Calculated properties

Ga₂Ge₂Ta (space group Pnma) by r2SCAN -> density 8.56 g/cc, energy above the convex hull of competing phases 73 meV/atom, E_coh 4.36 eV/atom, density of states at the Fermi level 0.15 per eV per atom
IrSe₅W (space group P2₁/m) by r2SCAN+rVV10 -> density 8.63 g/cc, energy above the convex hull of competing phases 169 meV/atom, E_coh 4.50 eV/atom, density of states at the Fermi level 0.39 per eV per atom
In₆Nb₃Si (space group Cm) by r2SCAN -> density 7.37 g/cc, energy above the convex hull of competing phases 100 meV/atom, E_coh 4.00 eV/atom, density of states at the Fermi level 0.51 per eV per atom
O₇SnTiW (space group P2₁/c) by r2SCAN+rVV10 -> density 6.71 g/cc, energy above the convex hull of competing phases 51 meV/atom, E_coh 6.15 eV/atom